DFT results

| crystal | symmetry | system | functional | result |
|---|---|---|---|---|
| rhombohedral Ca2TiGeO6 | R3, rhombohedral | - | PBE | theoretical density 4.024 g cm⁻³; nearest-neighbor distance averaged over all atoms 1.986 Å; a-axis length 5.289 Å; c lattice constant 15.16 Å; mean distance between the calcium site and the 6 closest atoms 2.376 Å |
| hexagonal LiRuN | P63mc, hexagonal | (0001)-plane biaxial strain: +2.4% | SevenNet-0 (machine-learned potential) | volume 12.7 Å^3/atom |